Calculated properties

Task: estimate the rev-vdW-DF2 result for MoO2(C2H4)Br/Mo(110).
Answer: shortest Mo-Mo bond length at the adsorbate/surface interface 2.50 Å, nearest surface Mo distance from adsorbate Br 2.83 Å, nearest surface Mo distance from adsorbate C 2.21 Å, nearest surface Mo distance from adsorbate H 2.04 Å, nearest surface Mo distance from adsorbate O 2.09 Å and Mo–Br bond length in the adsorbate 2.66 Å

Task: estimate the rev-vdW-DF2 result for Mo(OH)Cl/β-Mo2N(001) (mixed Mo/N termination).
Answer: shortest Mo-Mo bond length at the adsorbate/surface interface 2.29 Å, nearest surface Mo distance from adsorbate Cl 2.52 Å, nearest surface Mo distance from adsorbate O 2.15 Å, Mo–Cl bond length in the adsorbate 2.38 Å, Mo–O bond length in the adsorbate 2.04 Å and O–H bond length in the adsorbate 0.98 Å